When the P6₃mc phase of GaN with 1.39% of its nitrogen atoms replaced by sulfur (6.1×10²⁰ cm⁻³) (periodically repeated neutral dopants, lattice constants fixed at the undoped r2SCAN values, no SOC) is calculated with LAK on r²SCAN geometries (remark: not checked against measurements), the electron Fermi energy (E_F − E_c) with the donors replaced by host atoms and their electrons compensated by jellium is 0.931 eV. When a Zn atom (neighbours O at 1.94, 2.00, 2.04 and 2.14 Å; H at 1.66 Å; nearest metal Ga at 2.80 Å; 1.66 Å from the defect) at interstitial H (charge 0; as H on metal; nearest metals Zn at 1.7 Å, Ga at 2.2 Å, Ga at 2.7 Å, In at 2.9 Å and Zn at 3.2 Å) in amorphous phase of InGaZnO4 (3 K/ps quench) is calculated with HSE06 on r²SCAN geometries (remark: a learned potential made the glass; this form is never the stable one in HSE06), the atomic s spin population ρ_s in the PAW sphere is -0.007 electrons, the on-site p spin magnetisation within the PAW radius is 0.019 electrons and the spin-up minus spin-down d occupation in the atom's PAW sphere is 0.074 electrons. We ran r²SCAN on C (Fd-3m) (stretched along [221], otherwise unconstrained) and found that its smallest carbon–carbon separation at maximum stress between atoms that were neighbours at zero strain is 1.53 Å and its max. C-C interatomic distance at max. stress (zero-strain neighbor list) is 1.80 Å. When an isolated pair of neutral Ni and Rb atoms (lowest electronic state found, relative to the separate atoms) is calculated with scalar-relativistic PBE0 (remark: not checked against measurements), the E_int at R = 0.25 Å is 10536.0 eV, the E_int at R = 0.3 Å is 6929.0 eV, the E_int at R = 0.35 Å is 4584.2 eV, the E_int at R = 0.4 Å is 3171.1 eV, the E_int at R = 0.45 Å is 2279.5 eV and the E_int at R = 0.5 Å is 1663.5 eV. We ran HSE06 on r²SCAN geometries on [100](001) slip in SnO2 (P42/mnm) (cut between adjacent atomic planes with a spacing of 1.60 Å) (remark: not checked against measurements) and found that its unstable stacking-fault energy, relaxed only along the normal is 4584 mJ/m². When a C atom (bonded to H and C, and to Al and 2 Ni of the surface; one of 2 alike) of intact adsorbed C2H2 on clean (110) surface of NiAl (adsorption density 1.08 nm⁻²) is calculated with PBEsol ΔSCF on r²SCAN+rVV10 geometries (remark: not checked against measurements), the ΔE_B(C 1s) relative to C2H2(g) (C bound to H and C) after adding Φ of the adsorbate-free surface is -2.92 eV. We ran rev-vdW-DF2 on WF6 adsorbed on the Si-terminated (112) surface of tetragonal WSi2 and found that its vibrational zero-point energy change accompanying adsorption is -0.03 eV, its total net Bader charge summed over the adsorbate atoms is -1.35 e, its ΔΦ upon adsorption (1 adsorbate per 1.24 nm²) is 0.50 eV and its highest harmonic vibrational frequency of the adsorbate is 679 cm^-1. When F on O's site next to N on O's site in beta-Ga2O3 (C2/m) (charge +1, spin 1/2, on the O site with 3 Ga at a mean 1.91 Å and the O site with 3 Ga at a mean 1.87 Å, about C1 symmetry, nucleus: N with 3 Ga at 1.89 to 1.93 Å, part of the defect and with the most spin) is calculated with HSE, the nitrogen-14 hyperfine interaction tensor eigenvalue closest to zero is -7.40 MHz, the principal component of A(¹⁴N) with the second-largest magnitude is -7.59 MHz, the ¹⁴N hyperfine A-tensor eigenvalue with the largest absolute value is 117 MHz and the core spin-polarisation contribution to the ¹⁴N Fermi contact term is -42.2 MHz.